Computed values

Task: estimate the r2SCAN+D4 result for the (010) face of Cd1 O6 Sr2 Te1 in No. 12 (5.7 Å film).
Answer: electron affinity 4.28 eV